Computed values

Compound	Symmetry	Case	Method	Remark	Result
gas-phase dissociation SnMe(CF3) → Sn(CF3) + CH3	-	-	r2SCAN-D4//ωB97X-D3(BJ)	not checked against measurements	bond dissociation energy at 0 K 2.23 eV
isolated neutral Ga–Os diatomic system	-	lowest electronic state found, spin-unrestricted	scalar-relativistic r2SCAN	-	difference between the numbers of majority- and minority-spin electrons at 0.8 Å 1; difference between the numbers of majority- and minority-spin electrons at 0.9 Å 1; difference between the numbers of majority- and minority-spin electrons at 1 Å 1; difference between the numbers of majority- and minority-spin electrons at 1.1 Å 1; difference between the numbers of majority- and minority-spin electrons at 1.2 Å 1; difference between the numbers of majority- and minority-spin electrons at 1.3 Å 1
the reaction CH2C(C)CH* → CH2CC* + CH* on Ru(0001)	-	-	harmonic transition-state theory on r2SCAN+rVV10//rev-vdW-DF2	the same calculation in rev-vdW-DF2 missed its lab check on barriers	log10 of the rate constant of the forward reaction in s⁻¹ at 200 °C 5.0; log10 of the rate constant of the forward reaction in s⁻¹ at 300 °C 6.5; log10 of the rate constant of the forward reaction in s⁻¹ at 400 °C 7.6; log10 of the backward rate constant in site⁻¹ s⁻¹ at 300 °C and unit coverages -0.2
carbon-depositing step CCCHCHCC* → CCHCHCC* + C* on the (111) face of molybdenum	-	-	r2SCAN+rVV10//rev-vdW-DF2	not checked against measurements	reaction energy E_rxn, non-interacting separate adsorbates 0.67 eV
the reaction SiCl2I* → SiClI* + Cl* on Co/Si-terminated CoSi(100)	-	-	r2SCAN+rVV10//rev-vdW-DF2	not checked against measurements; the slab's lower magnetic state isn't used	reaction energy E_rxn, non-interacting separate adsorbates -0.14 eV
hafnium atom replacing selenium in a free-standing 2H-WSe₂ monolayer	-	-	HSE	-	preferred charge state when the Fermi level lies at the middle of the band gap 0.00 e; upper end of the range of stable charges 1 e; smallest stable q (signed) 0.00 e
the aqueous equilibrium [Ru(H2O)6]²⁺ + C2H2N3⁻ ⇌ [Ru(C2H2N3)(H2O)5]⁺ + H2O	-	ligand, in any protonation state: 1,2,4-triazole	r2SCAN-D4/SMD//B3LYP-D4 with no outer waters	the same calculation in ωB97M-V/SMD missed its lab check; the method's mean absolute error on like measurements is 8.8 log units	log K for binding at 25 °C 19.0
wurtzite Al₀.₆₇Sc₀.₃₃N with 16.7% Ga on the cation sublattice	-	(0001) film at -1% biaxial strain, one quasi-random Al24Sc16Ga8N48 cell, single domain	r²SCAN	the same calculation in r2SCAN+rVV10 missed its lab check	d33,f (clamped film, out-of-plane) 7.64 pm/V
amorphous InGaZnO₄ with 6.9 × 10¹⁴ OH groups/cm²	-	reaction O-H* + SiHCl3 → O-SiHCl2* + HCl (first ligand exchange), 1.16 nm² cell	r2SCAN+rVV10	one patch of a glass that a learned potential made	saddle-point distance R(H···Cl) of the bond formed in the reaction 1.94 Å; saddle-point distance R(Si···O) of the bond formed in the reaction 1.69 Å; TS bond length of the scissile O-H bond 1.02 Å; TS bond length of the scissile Si-Cl bond 2.68 Å
asymmetric Σ3 (221̄)/(001) tilt boundary about [11̄0] in rock-salt-structured MgO	-	-	r²SCAN	not checked against measurements	ideal fracture energy referenced to plain, relaxed crystal surfaces 1.98 J/m²; bulk work of separation W_sep for the same planes as the GB 4.43 J/m²
CH₃-functionalized silicon (111) with a single Si-CH₃ bond at each outermost atom	-	etch step (*Si)3Si(CH3) + HF(g) + HF(g) → (*Si)2SiF(CH3) + *SiH + HF(g) (HF breaking the Si-Si back bond, with a second HF as the proton's relay), 1.15 nm² cell	HSE06-D3(BJ)//r2SCAN+rVV10 with a ωB97M-V cluster correction	not checked against measurements; a better way to the gas may need less	energy required to desorb the volatile reaction product 0.27 eV
[In(NCS)(H₂O)₅]²⁺ in aqueous solution	-	octahedral, singlet, ligand bound by 1 N; ligand, in any protonation state: thiocyanate	ωB97M-V/SMD//B3LYP-D4 with no outer waters	-	In–N(ligand) Wiberg bond index 0.51; lowest In–OH2 Wiberg bond index 0.30; largest In–O(water) Wiberg bond index 0.31
LN (LiNbO₃)	R3c, rhombohedral	LiNbO3-type structure, in shear on (11-20) along [1-100], other stresses relaxed	RPBE	-	true shear stress at a shear strain of 14.4% 4.57 GPa
one adsorbed Rh atom at a B-type step (triangular microfacet) of Rh(111) with an alternating Rh–Zn step edge	-	-	RPBE	the adatom is metastable, as it's lower once it enters or rearranges the surface; the added element's arrangement is assumed	adsorption energy difference between the foot of the step and the terrace (step minus terrace, negative if the step is favored) -0.709 eV
reaction tmm* → CH2C(CH)CH2* + H* on Ru/Si-terminated CsCl-type RuSi(110)	-	tmm: trimethylenemethane	harmonic transition-state theory on optB88-vdW//rev-vdW-DF2	the same calculation in rev-vdW-DF2 missed its lab check on barriers	log10 of the rate constant of the forward reaction in s⁻¹ at 200 °C 0.9; log10 of the rate constant of the forward reaction in s⁻¹ at 300 °C 3.0; log10 of the rate constant of the forward reaction in s⁻¹ at 400 °C 4.4; log10 of the backward rate constant in site⁻¹ s⁻¹ at 300 °C and unit coverages 8.3
polar orthorhombic Hf₀.₅Zr₀.₅O₂ with Sn substituting for 12.5% of the cations	-	stress-free, one quasi-random Hf14Zr14Sn4O64 cell	r2SCAN+rVV10	not checked against measurements	lattice constant a 5.263 Å; b-axis length 5.032 Å; c 5.068 Å